PBE run on TiSn in P-3m1 finished: net magnetization = 0.55 μ_B/atom
PBE run on Gd2CoGa4Al4 in P4/mmm, +3.6% shear strain between [110] and [001] finished: net magnetization = 1.25 μ_B/atom
PBEsol run on MnFeNi2 in Pmmm, -1.2% biaxial strain in the (001) plane finished: net magnetization = 0.00 μ_B/atom
PBE+U run on Sr3Cr2Ge4O14 in P1 finished: net magnetization = 0.26 μ_B/atom
PBEsol run on Fe4TeSeO12 in Cmmm finished: net magnetization = 0.32 μ_B/atom
PBEsol run on CuMn2BiSe4 in Cm, +2% uniaxial strain along [010], other dimensions held finished: net magnetization = 0.00 μ_B/atom
r2SCAN run on HgNiF4 in P21/c finished: net magnetization = 0.00 μ_B/atom
rVV10 run on MnCl2 in C2/m, -2.4% biaxial strain in the (001) plane finished: net magnetization = 0.00 μ_B/atom
HSEsol run on Ba2FeNbO6 in P4/mmm, at 7.5 GPa finished: net magnetization = 0.49 μ_B/atom
PBEsol run on Sr2RuNbO6 in P4/mmm, at 3 GPa (remark: doubtful) finished: net magnetization = 0.07 μ_B/atom
r2SCAN run on CaFeNbO5 in Cc finished: net magnetization = 0.00 μ_B/atom
r2SCAN run on CsTiBr3 in P63/mmc, +3% biaxial strain in the (0001) plane (remark: doubtful: the k-mesh, or the interpolation on it, may be too coarse) finished: net magnetization = 0.28 μ_B/atom